Calculated properties

r²SCAN+rVV10 run on Ba2Sr2As2O (I4/mmm), evaluated at temperature T = 300 K finished: frequency below which heat is carried (50%) = 36 cm-1, frequency below which heat is carried (90%) = 184 cm-1
r²SCAN+U run on NdMn2O5 (Pbam), evaluated at temperature T = 300 K finished: frequency below which heat is carried (50%) = 65 cm-1, frequency below which heat is carried (90%) = 165 cm-1
DFT (r2SCAN) run on LiB6C (Amm2), at 600 K finished: frequency below which heat is carried (50%) = 156 cm-1, frequency below which heat is carried (90%) = 462 cm-1
DFT (r2SCAN) run on BaTeO4 (barium tellurate) (P2_1/c), evaluated at temperature T = 300 K finished: frequency below which heat is carried (50%) = 46 cm-1, frequency below which heat is carried (90%) = 307 cm-1
DFT (r2SCAN) run on Nb2Co2AlSb (I-42d), evaluated at temperature T = 300 K finished: frequency below which heat is carried (50%) = 83 cm-1, frequency below which heat is carried (90%) = 174 cm-1
DFT (r2SCAN) run on CoPS (Pbca), at 600 K finished: frequency below which heat is carried (50%) = 139 cm-1, frequency below which heat is carried (90%) = 246 cm-1
r²SCAN+rVV10 run on Ba2La2Se5 (Cmce), at 600 K finished: frequency below which heat is carried (50%) = 36 cm-1, frequency below which heat is carried (90%) = 108 cm-1
r²SCAN+U run on FeTi2O5 (ferrous dititanate) (Cmcm), evaluated at temperature T = 300 K finished: frequency below which heat is carried (50%) = 72 cm-1, frequency below which heat is carried (90%) = 261 cm-1
DFT (r2SCAN) run on Na2MnCr2Se6 (C2/m), at 300 K finished: frequency below which heat is carried (50%) = 65 cm-1, frequency below which heat is carried (90%) = 143 cm-1
DFT (r2SCAN) run on Mg2C3 (dimagnesium tricarbide) (C2/m), evaluated at temperature T = 600 K finished: frequency below which heat is carried (50%) = 138 cm-1, frequency below which heat is carried (90%) = 318 cm-1
DFT (r2SCAN) run on ordered Sr0.5Ca1.5Si (Pmc2_1), evaluated at temperature T = 300 K finished: frequency below which heat is carried (50%) = 49 cm-1, frequency below which heat is carried (90%) = 175 cm-1
r²SCAN+rVV10 run on ordered W0.5Mo0.5Se1.5S0.5 (P-6m2), evaluated at temperature T = 300 K finished: frequency below which heat is carried (50%) = 74 cm-1, frequency below which heat is carried (90%) = 127 cm-1
DFT (r2SCAN) run on AgMg2AlS4 (I-42m), evaluated at temperature T = 300 K finished: frequency below which heat is carried (50%) = 38 cm-1, frequency below which heat is carried (90%) = 169 cm-1
DFT (r2SCAN) run on La2PN (P2/c), evaluated at temperature T = 600 K finished: frequency below which heat is carried (50%) = 38 cm-1, frequency below which heat is carried (90%) = 127 cm-1
DFT (r2SCAN) run on Ca3Sn2O7 (Cmc21), at 300 K finished: frequency below which heat is carried (50%) = 68 cm-1, frequency below which heat is carried (90%) = 222 cm-1
DFT (r2SCAN) run on Mn2TiS4 (C2/m), evaluated at temperature T = 300 K finished: frequency below which heat is carried (50%) = 61 cm-1, frequency below which heat is carried (90%) = 183 cm-1